With one-shot HSE06 on r²SCAN+rVV10 orbitals and geometries, we obtain for an unsupported 8-cation-layer (101) slab cleaved from ferroelectric o-HfO2 (Pca21) (polar c axis, 1×2 supercell, 3 OH⁻ adsorbed on the positive surface and as many H⁺ on the negative surface per 73 Å² cell) (remark: this method missed its lab check; sensitive to the arrangement of H; the k-mesh can miss a band edge) a bulk-based ionization potential (IP) of the positive polar face of 7.37 eV and an IP (bulk VBM, P⁻ surface) of 6.55 eV. Calculations on an unsupported 8-cation-layer (011) slab cleaved from ferroelectric o-Hf0.5Zr0.5O2 (Pca21) ([001] polar axis, Hf and Zr on alternating atomic planes, coverage per 37 Å² of 1 OH⁻ (positive face) and 1 H⁺ (negative face)) with HSE06 on r²SCAN+rVV10 geometries (remark: this method missed its lab check; sensitive to the arrangement of H; the k-mesh can miss a band edge) yield a bulk-based ionization potential (IP) of the positive polar face of 8.23 eV and an IP (bulk VBM, P⁻ surface) of 6.80 eV. Calculations on an isolated slab of 5 cation layers cleaved from bulk rutile SnO2 (P42/mnm) along the (110) plane (without adsorbed species) with r²SCAN+rVV10 (remark: not checked against measurements; the k-mesh can miss a band edge) yield an ionisation energy (mean of both faces) of 7.69 eV, an electron affinity averaged over both surfaces of 6.37 eV and a calculated band gap (counting any surface states) of 1.32 eV. Calculations on the 6-cation-layer brookite TiO2(100) slab in vacuum (indexed using lattice constants 9.2 × 5.4 × 5.1 Å, double-sided O adsorption as peroxo species, +1 O per face per lateral cell of 28 Å²) with r²SCAN+rVV10 (remark: the same calculation in HSE06 missed its lab check; the k-mesh can miss a band edge) yield an ionization energy (IE) from the bulk VBM to the mean vacuum level of the two faces of 8.10 eV. Calculations on an unsupported 6-cation-layer (011) slab cleaved from ferroelectric o-ZrO2 (Pca21) (3 adsorbed H2O per face in a 38 Å² cell, negative face given 1 H⁺ taken from the positive face, polar direction c) with HSE06 on r²SCAN+rVV10 geometries (remark: not checked against measurements; sensitive to the arrangement of H; the k-mesh can miss a band edge) yield an ionization energy at the positive polar face of 7.25 eV, an ionisation energy at the polarisation's negative face of 6.88 eV, an electron affinity of the positive polar surface of 1.64 eV, a depth of the conduction band minimum below the vacuum level of the negative polar face of 1.27 eV and a calculated band gap (counting any surface states) of 5.61 eV. With r²SCAN+rVV10, we obtain for a (10-10)-cut slab of B4 (wurtzite, P63mc) GaN with 6 cationic layers and vacuum on both sides (2×1 surface unit cell, area 33 Å², H2O adsorbed on both sides, 1 on each) (remark: the same calculation in HSE06 missed its lab check; sensitive to the arrangement of H; the k-mesh can miss a band edge) an ionization energy (IE) from the bulk VBM to the mean vacuum level of the two faces of 4.52 eV.